Computed values

Calculations on a single Mn adatom at a type-A step edge (square microfacet) of Au(111) with transition-state theory on r2SCAN+rVV10 (remark: this method missed its lab check on barriers) yield a per-path rate constant for hopping along the foot of the step at 25 °C of 13000 s⁻¹, a per-path rate constant for hopping along the foot of the step at 100 °C of 680000 s⁻¹, a per-path rate constant for hopping along the foot of the step at 250 °C of 6e+07 s⁻¹ and a per-path rate constant for hopping along the foot of the step at 400 °C of 7.3e+08 s⁻¹. With r2SCAN+rVV10 on r2SCAN geometries, we obtain for one impact of a neutral 25 eV Xe atom on Cl-terminated Si0.5Ge0.5(100)-(2×1) (one Cl per dimer atom) (θ = 0°, impact point 0.1 Å from the uppermost Si atom, impact parameter 0.64 Å to an Cl at +1.9 Å and 0.10 Å to an Si at 0 Å relative to the top, T_s = 0 K, at the instant of maximum projectile force) (remark: not checked against measurements; one trajectory, not a mean) an E_pot relative to the resting slab plus the isolated projectile of 6.57 eV. Calculations on the band of the O-H stretch of hydrogen-bonded OH bonded to two Zn (one mode per cell) at the reacting site after the step O-SiH3* + H2O → O-SiH2(OH)* + H2 (earlier: SiH3(NiPr2) binds at O-H and loses NiPr2 as HNiPr2) on amorphous InGaZnO4 slab bearing 6.9 OH per square nanometer of surface (cell area 1.2 nm²) with rev-vdW-DF2 (remark: one small patch, and a learned potential made the glass; the product may have lower forms) yield an average length of the stretching bonds of 0.983 Å. Calculations on the reaction Ti(CH3CH(CH3)O)4* → TiO(CH3CH(CH3)O)3* + CH3CHCH3* on N/Ti-terminated TiN(100) with rev-vdW-DF2 (remark: this method puts whole depositions too far uphill) yield an energy change of the surface reaction, each species adsorbed on its own of -0.27 eV. With r2SCAN+rVV10//rev-vdW-DF2, we obtain for Al(N(CH3)2) adsorbed on Al/Rh-terminated RhAl(110) precovered with 15.8 Al per nm² (surface cell area 1.01 nm²) (remark: the same calculation in rev-vdW-DF2 missed its lab check on clean surfaces; the surface itself rearranges) a formation energy w.r.t. Al(s) + CH4(g) + NH3(g) + H2(g) of 1.45 eV and a ΔE_ads relative to the clean surface (positive = weaker adsorption) of 1.38 eV. Calculations on substitutional Bi on the Mg site in rutile MgF2 with DFT (r2SCAN) yield a local magnetic moment on the Bi atom in charge state +2, within its PAW sphere of 0.19 μ_B, a local magnetic moment on the Bi atom in charge state 0, within its PAW sphere of 0.57 μ_B and a local magnetic moment on the Bi atom in charge state -2, within its PAW sphere of 0.57 μ_B. Calculations on an O atom (bonded to 4 In; 2.62 Å from the defect) at an O vacancy holding two H (charge 0; as two H on metals; the missing O was bonded to 2 In and 1 Zn; nearest metals Zn at 1.9 Å, In at 2.2 Å, In at 2.4 Å, Zn at 3.2 Å and In at 3.4 Å) in amorphous In-Zn mixed oxide with a molar In-to-Zn ratio of 5:1 with LAK on r2SCAN geometries (remark: such values missed their lab check; a learned potential made the glass; the structure isn't a minimum in HSE06) yield a ¹⁷O C_Q of 3.00 MHz. Calculations on the reaction Rh(MeCp)(chd)* → Rh(cyclo[CH2CHCHCHCHCH])(MeCp)* + H* on Rh(111) precovered with 1.3 (MeCp) per nm² (1.57 nm² cell, chd: 1,3-cyclohexadiene) with harmonic transition-state theory on rev-vdW-DF2 (remark: this method missed its lab check on clean surfaces' barriers; may be too fast, as any rise to the separated fragments isn't counted) yield a log10 k_fwd (s⁻¹) at 200 °C of 7.1, a log10 k_fwd (s⁻¹) at 300 °C of 8.1 and a log10 k_fwd (s⁻¹) at 400 °C of 8.8. Calculations on GeTe (space group #160) (polar rhombohedral structure, in hydrostatic tension) with HSE06 on r2SCAN geometries (remark: on a coarse k-mesh that may miss the band edges) yield a band-gap energy at the highest point of the r2SCAN stress–strain curve of 0.93 eV. With LAK on r2SCAN geometries, we obtain for crystalline silicon (Fd-3m) doped to 1.5×10²¹ cm⁻³ with substitutional zinc (3.12 atomic percent) (periodic neutral impurities, r2SCAN lattice of the undoped host, spin-orbit coupling neglected) (remark: the same calculation in HSE06 missed its lab check) a m_opt (pristine host, rigid-band model, equal hole density) of 0.451 mₑ and a bare plasma energy for the same number of holes in the rigid bands of the undoped host of 3.08 eV. With rev-vdW-DF2, we obtain for the band of the antisymmetric deformation of CH3 bonded to Si (6 modes per cell) at the reacting site before the step O-SiMe3* + AlCl3 → O-AlCl2* + SiMe3Cl (earlier: SiMe3(NMe2) binds at O-H and loses NMe2 as HNMe2) on α-cristobalite SiO2(101) with 4.9 single silanols per nm² (1.6 nm² cell) (remark: such values missed their lab check in r2SCAN+rVV10) an intensity-weighted band center in the harmonic approximation of 1414 cm-1. With hybrid DFT (HSE06), we obtain for monoclinic P21/c HfO2 co-doped with Al (6.25%) and Mo (3.12%) on the cation sublattice (zero pressure, one Hf29Al2MoO64 SQS) an average clamped static dielectric constant of 17.9, a lowest principal static dielectric constant at constant strain of 14.9, a middle eigenvalue of the static dielectric tensor at fixed strain of 18.3 and a largest principal low-frequency dielectric constant, clamped (fixed strain) of 20.5. With PBEsol ΔSCF on r2SCAN+rVV10 geometries, we obtain for a C atom (in C10H9Co2O4; bonded to C, and to 3 Ir of the surface) of reacted dicobalt hexacarbonyl tert-butylacetylene (split into C10H9Co2O4 (on Ir), 2 × CO (on Ir) and H (on Ir)) on clean Ir(111) (coverage 0.63 × 10¹⁴ cm⁻²) (remark: not checked against measurements; other products may be lower) a core-level C 1s binding-energy shift (relative to C bonded to H, C and 2 Co in gaseous CCTBA, after adding the adsorbate-free surface's work function) of -0.36 eV. Calculations on the reaction O-H* + AlMe2Cl → O-AlMe2* + HCl (first ligand exchange) on α-Al2O3(0001) bearing 15.3 bridging OH per nm² (hydroxylated) (1.37 nm² supercell) with transition-state theory on HSE06-D3(BJ)//r2SCAN+rVV10 (remark: r2SCAN+rVV10 missed its lab check on barriers; a lower path may exist; the products lie above the transition state; the saddle may be that of another motion) yield a log10(k/s⁻¹) from the adsorbed state at 100 °C of -3.0, a log10(k/s⁻¹) from the adsorbed state at 200 °C of 0.6, a log10(k/s⁻¹) from the adsorbed state at 300 °C of 2.9 and a log10(k/s⁻¹) from the adsorbed state at 400 °C of 4.5. Calculations on a (1 1 0) slab of GaN (space group #216) (19.1 Å thick slab, relaxed (1×1) surface cell, cleaved between planes 1.59 Å apart, both surfaces terminated by Ga and N, N atom 1.60 Å below the topmost atom) with DFT (r2SCAN) yield an outward displacement from the ideal bulk position of 0.00 Å, an in-plane displacement from the bulk position of 0.01 Å, a Bader effective charge Q of -1.60 e and a shortest N-Ga interatomic distance of 1.934 Å. Calculations on the short-circuited Ir/o-Hf0.5Zr0.5O2/Ir heterostructure (polar Pca2_1 phase, all layers (111)-oriented) (6 cation planes thick, ordered alloy, fcc Ir strained to fit the film, abrupt single-domain model, polarization counted from cubic fluorite, with 1/2 O added for each outermost cation at its top interface) with PBEsol on r2SCAN+rVV10 geometries (remark: not checked against measurements; such voltages were far off in lab checks, mostly with the wrong sign) yield a built-in bias from the top-minus-bottom electron barrier difference at zero electric displacement of 0.47 V. With PBEsol with a finer k-mesh on r2SCAN+rVV10 geometries, we obtain for a short-circuited TiN(111)/AlN(0001)/TiN(111) capacitor with a wurtzite film and Ti-terminated electrodes (8 cation planes thick, rock-salt TiN strained to fit the film, abrupt single-domain model, with 2/3 N added for each outermost cation at its top interface, polarized away from the top interface) (remark: the same calculation in HSE06 missed its lab check; an electrode reconstructed) an electron Schottky barrier height with polarization pointing away from the interface of 2.68 eV, a conduction-band offset from the electrode Fermi level (P toward the interface) of 2.12 eV, an E_F − E_V at the interface that the polarisation points away from of 1.52 eV and a φ_Bp at the interface where P points from the film into the electrode of 2.08 eV. Calculations on Ni on Si's site at the perfect 60° dislocation in Si (space group Fd-3m) (Burgers vector 1/2⟨110⟩, line along ⟨110⟩, glide plane (111), core structure: glide set, with a 5/7 ring and its core atoms paired along the line, one defect per 15.4 Å of line) with DFT (r2SCAN) (remark: this method missed its lab check) yield a binding energy to the dislocation in charge state 0 (positive = attractive) of 1.94 eV. Calculations on the band of the W-O stretch of O bonded to Mo and W (mixed with the Mo-O stretch of O bonded to Mo and W; one mode per cell) at the reacting site after the step MoO2Cl2 → MoO2Cl* + Cl* on clean W(110) (cell area 1.1 nm²) with rev-vdW-DF2 (remark: the product may have lower forms) yield an average length of the stretching bonds of 1.961 Å. With r2SCAN+rVV10, we obtain for monoclinic P21/c ZrO2 co-doped with Sr (3.12%) and Mo (3.12%) on the cation sublattice (zero pressure, one Zr30SrMoO64 SQS) (remark: not checked against measurements) an energy relative to the polar o-phase (Pca2_1) of -24.9 meV per formula unit. Calculations on substitutional Ca on the Y site neighboring substitutional Hf on the Y site in cubic Y2O3 (charge +1, spin 1/2, on the Y site with 6 O at a mean 2.28 Å and the Y site with 6 O at a mean 2.28 Å, about C1 symmetry, nucleus: Ca with 6 O at 2.34 to 2.51 Å, part of the defect, 2.51 Å from the atom with the most spin) with DD-PBE0 on HSE06 geometries (remark: the isotropic part lacks core polarization) yield an isotropic hyperfine coupling constant a_iso of ⁴³Ca of 0.60 MHz and an anisotropic ⁴³Ca hyperfine constant b (A∥ = a + 2b) of -0.56 MHz. Calculations on a free-standing (101) film of 6 cation layers cut from tetragonal (P42/nmc) HfO2 (indexed on a 3.6 × 3.6 × 5.2 Å cell, with 2 H2O taken up on each face, doped with 2 Al for Hf and 1 O vacancy per 45 Å² cell, dopants in the second cation layer at the face with the lower vacuum level before doping) with one-shot HSE06 on r2SCAN+rVV10 orbitals and geometries (remark: not checked against measurements; includes the doped film's leaving its phase; sensitive to the arrangement of H; the k-mesh can miss a band edge) yield an ionisation energy at the face with the higher vacuum level before doping of 7.72 eV, an ionisation energy at the face with the lower vacuum level before doping of 5.07 eV, a χ at the face whose vacuum level was higher before doping of 3.75 eV, an electron affinity at the face with the lower vacuum level before doping of 1.10 eV and a calculated electronic band gap (counting any surface states) of 3.97 eV. With transition-state theory with Eckart tunneling on ωB97M-V//ωB97X-D3(BJ), we obtain for the protonolysis reaction WO(OH)F3(g) + H2O(g) → WO(OH)2F2(g) + HF(g) (remark: this method missed its lab check on rates) a log10 of the per-collision reaction probability at 100 °C in the high-pressure limit of -6.2, a log10 of the per-collision reaction probability at 200 °C in the high-pressure limit of -6.0, a log10 of the per-collision reaction probability at 300 °C in the high-pressure limit of -5.9 and a log10 of the per-collision reaction probability at 400 °C in the high-pressure limit of -5.8. With DFT-PBEsol, we obtain for a single S adatom on Pd(100) (remark: the same calculation in r2SCAN+rVV10 missed its lab check on barriers) a minimum activation energy for surface diffusion by hopping of 1.389 eV.